ordered Hg₀.₅Zn₀.₅S (space group P3m1, No. 156) | DFT (LDA) | hole mass (harmonic mean over directions) 0.145 m_e | shear modulus (Hill average) 23.57 GPa | Young's modulus (Hill average) 63.79 GPa | elastic constant C11 97.78 GPa | elastic constant C12 55.55 GPa